r2SCAN+rVV10 predicts that oxygen vacancy (V_O) close to the interface between amorphous HfO₂ and amorphous SiO₂ (model 2) (5.3 Å into the amorphous SiO2 from interface 1, total charge 0, reaction: Si-Si + HF → Si-F + H-Si) (remark: one path at one site in one model; not checked against measurements) has an energy of the initial state with respect to the neutral site plus free HF of -0.51 eV, a TS energy referenced to the separated reactants, neutral site and gas-phase HF of 0.70 eV and an energy of the final state with respect to the neutral site plus free HF of -2.64 eV.